Computed values

H interstitial in low-density amorphous InGaZnO4 (4.75 g/cm³), 168-atom cell, configuration 6, Fermi energy at the conduction band edge, ½H2 reference | DFT (r2SCAN) (remark: a learned potential made the glass; not checked against measurements) | formation energy at the most stable site (charge +1) -1.14 eV | formation energy at the most stable site (charge -1, counting only the hydride at -1) 0.21 eV